We ran harmonic transition-state theory on RPBE//rev-vdW-DF2 on the reaction MoCp(CO)* → Mo(Cp)* + CO* on Mo(111) and found that its log10(k$_{1}$/s⁻¹), forward step, T = 200 °C is 13.0, its log10(k$_{1}$/s⁻¹), forward step, T = 300 °C is 13.1, its log10(k$_{1}$/s⁻¹), forward step, T = 400 °C is 13.1 and its log10 k$_{b}$ (s⁻¹ per site, unit coverages) at 300 °C is 5.4.
When scission of surface-bound SiFCH$_{3}$ into surface-bound CH$_{3}$ and SiF on Ru(0001) is calculated with harmonic transition-state theory on rev-vdW-DF2 (remark: this method missed its lab check on barriers), the log10(k$_{1}$/s⁻¹), forward step, T = 200 °C is 9.7, the log10(k$_{1}$/s⁻¹), forward step, T = 300 °C is 10.1, the log10(k$_{1}$/s⁻¹), forward step, T = 400 °C is 10.4 and the log10 k$_{b}$ (s⁻¹ per site, unit coverages) at 300 °C is 6.2.
We ran harmonic transition-state theory on rev-vdW-DF2 on Ti(NH2)I4(a) → TiI4(a) + NH2(a), TiN(100), N/Ti termination (remark: this method missed its lab check on barriers) and found that its log10(k$_{1}$/s⁻¹), forward step, T = 200 °C is -4.6, its log10(k$_{1}$/s⁻¹), forward step, T = 300 °C is -1.1 and its log10(k$_{1}$/s⁻¹), forward step, T = 400 °C is 1.4.
When the reaction Co(iPr-dad)2* → Co(iPr-dad)* + iPr-dad* on Si-terminated CoSi2(111) precovered with 4.0 I per nm² (1.49 nm² cell, iPr-dad: 1,4-diisopropyl-1,4-diazabutadiene) is calculated with harmonic transition-state theory on rev-vdW-DF2 (remark: this method missed its lab check on clean surfaces' barriers; the path may rise further; only an estimate, as no saddle converged; may be too fast, as any rise to the separated fragments isn't counted), the log10(k$_{1}$/s⁻¹), forward step, T = 200 °C is -5.8, the log10(k$_{1}$/s⁻¹), forward step, T = 300 °C is -2.6, the log10(k$_{1}$/s⁻¹), forward step, T = 400 °C is -0.3 and the common logarithm of the reaction probability per surface collision from the gas phase at 300 °C, layer blocking not included is -13.3.
We ran harmonic transition-state theory on optB88-vdW//rev-vdW-DF2 on the reaction CCHCH2CHCCH2CH2CO* + O* → CCHCH2CHCCHCH2CO* + OH* on Ir(111) (remark: the same calculation in rev-vdW-DF2 missed its lab check on barriers) and found that its log10(k$_{f}$/s⁻¹) at 200 °C, per site at unit coverages is -0.3, its log10(k$_{f}$/s⁻¹) at 300 °C, per site at unit coverages is 2.0, its log10(k$_{f}$/s⁻¹) at 400 °C, per site at unit coverages is 3.7 and its log10 k$_{b}$ (s⁻¹ per site, unit coverages) at 300 °C is 3.8.
We ran harmonic transition-state theory on optB88-vdW//rev-vdW-DF2 on the conversion of adsorbed CH$_{3}$NC(CH$_{3}$)NCH$_{2}$ and adsorbed oxygen into adsorbed CH$_{3}$NC(CH$_{3}$)NCH and adsorbed OH on Rh(111) (remark: the same calculation in rev-vdW-DF2 missed its lab check on barriers) and found that its log10(k$_{f}$/s⁻¹) at 200 °C, per site at unit coverages is -0.8, its log10(k$_{f}$/s⁻¹) at 300 °C, per site at unit coverages is 1.6, its log10(k$_{f}$/s⁻¹) at 400 °C, per site at unit coverages is 3.3 and its log10 k$_{b}$ (s⁻¹ per site, unit coverages) at 300 °C is 3.8.
When the conversion of adsorbed CH$_{3}$N(C)CH$_{2}$ and adsorbed oxygen into adsorbed CH$_{3}$N(C)CH and adsorbed OH on W(110) is calculated with harmonic transition-state theory on rev-vdW-DF2 (remark: this method missed its lab check on barriers), the log10(k$_{f}$/s⁻¹) at 200 °C, per site at unit coverages is -1.5, the log10(k$_{f}$/s⁻¹) at 300 °C, per site at unit coverages is 1.0, the log10(k$_{f}$/s⁻¹) at 400 °C, per site at unit coverages is 2.8 and the log10 k$_{b}$ (s⁻¹ per site, unit coverages) at 300 °C is 7.9.